Q: What does DFT-PBE give for Li3Bi (lithium bismuthide) in P6_3/mmc (-0.8% uniaxial strain along [0001])?
A: The atomic volume is 21.0 A^3/atom.

Task: estimate the DFT-PBEsol result for Ti2SiGe in Pmmm (+1.5% biaxial strain in the (001) plane, other dimensions held).
Answer: electronic density of states near the Fermi level (within about 0.2 eV) 0.587 states/eV per atom and avg. in-plane stress (+ = tension) 5.032 GPa